SCAN run on Li4Cl3Br (Pm-3m), Hg substituting for Li (next to 6 Cl), 1 in 16 (remark: doubtful: it includes the strain energy of another functional's geometry) finished: substitution energy E_sub = 4.47 eV
DFT (LDA) run on tetragonal Sc5Al3 (P4/mmm) (remark: doubtful: it includes the strain energy of another functional's geometry) finished: E_form = -0.35 eV per atom
r2SCAN+SOC run on Ti7Nb3Ga3Sb3 (P-62m), neutral Ti vacancy (8-fold site), 32-atom cell finished: density of electronic states g(E) within roughly 0.4 eV on either side of the Fermi level = 0.826 states/eV per atom
MS-PBEl run on Ca2Pd3 (Cmce), (110) surface, 7.0 Å film (remark: doubtful: it includes the strain energy of another functional's geometry) finished: surface formation energy = 1.15 J m⁻²
SevenNet-l3i5 (machine-learned potential) run on monoclinic FeCr2Se4 (C2/m) finished: average volume per atom = 19.2 A^3/atom
DFT-PBEsol run on hexagonal Co3Zn (P-6m2), Ni_Co (next to 12 Co), 8.33% Ni finished: density of electronic states g(E) within roughly 0.4 eV on either side of the Fermi level = 0.942 states/eV per atom, spin polarization near EF = -37.49 %, total magnetic moment per cell = 15.78 μB, maximum site-projected spin moment = 1.581 μB
r2SCAN+rVV10 run on monoclinic NiAgZn4 (C2/m), (100) surface plane, 8.6 Å film finished: surface formation energy = 1.26 J m⁻²
DFT (r2SCAN) run on hexagonal pentatitanium trisilicide, Zn_Si, 1 in 18 finished: density of electronic states g(E) within roughly 0.4 eV on either side of the Fermi level = 0.641 states/eV per atom
DFT (r2SCAN) run on tetragonal BaCo2N2 (I4/mcm) finished: density of electronic states g(E) within roughly 0.4 eV on either side of the Fermi level = 0.278 states/eV per atom
DFT (r2SCAN) run on tetragonal ScHfN2 (P4/mmm), (110) surface plane, 9.0 Å film finished: density of electronic states g(E) within roughly 0.2 eV on either side of the Fermi level = 0.184 states/eV per atom
M06-SX run on rock salt hafnium nitride (Fm-3m) finished: density of electronic states g(E) within roughly 0.4 eV on either side of the Fermi level = 0.218 states/eV per atom
DFT (r2SCAN) run on orthorhombic TiCoP (Pnma), (001) surface plane, 13.5 Å film finished: theoretical bandgap energy = 0.00 eV
DFT-PBEsol run on tetragonal Na2ZnSiSe4 (I-4), (100) surface plane, 6.7 Å film finished: surface formation energy = 0.27 J m⁻²
vdW-DF-C09 run on rhombohedral ScHCl (R-3m), two-dimensional crystal, 3 layers finished: energy of cleavage = 0.35 J m⁻²
r2SCAN+rVV10 run on tetragonal Rb2VF4 (I4/mmm), Ba_Rb, 1 in 8 (remark: doubtful) finished: total magnetic moment per cell = 0.013 μB, maximum site-projected spin moment = 2.413 μB
DFT (r2SCAN) run on La3Ni8Sn (Cm), neutral Sn-on-Ni antisite (site 3 of 4), 36-atom cell finished: density of electronic states g(E) within roughly 0.4 eV on either side of the Fermi level = 0.690 states/eV per atom
DFT-PBEsol run on monoclinic Ca3Mg7Zn4 (C2/m) finished: density of electronic states g(E) within roughly 0.4 eV on either side of the Fermi level = 0.558 states/eV per atom
HSEsol run on orthorhombic Gd2ZrO5 (Cmcm), (001) surface plane, 5.4 Å film finished: magnetic moment per atom = 1.75 Bohr magnetons per atom
HSE12 run on monoclinic YInSe3 (P21/m), (010) surface plane, 4.1 Å film finished: theoretical bandgap energy = 2.86 eV
rev-vdW-DF2 run on hexagonal Sc2Zn3Al (P63/mmc), (10-10) surface plane, 9.1 Å film finished: vacuum work function = 3.67 eV
r2SCAN+SOC run on Ta2NbB6 (P-31m), Zr substituting for Ta, 1 in 6 finished: substitution energy E_sub = -1.14 eV
DFT (r2SCAN) run on Nb2Pt3 (Immm) finished: E_form = -0.73 eV per atom
DFT (r2SCAN) run on monoclinic SrCaAg (C2/m) finished: unit cell dimension a = 13.24 Å, lattice constant b = 4.386 Å, cell parameter along the c axis = 8.995 Å, density = 3.675 g/cm^3, mean NN distance = 3.143 Å, conventional unit cell angle β = 125.4 °
hybrid DFT (HSE06) run on RuNi4 (I4/m), (110) surface, 7.9 Å film (remark: doubtful: it includes the strain energy of another functional's geometry) finished: surface formation energy = 2.51 J m⁻²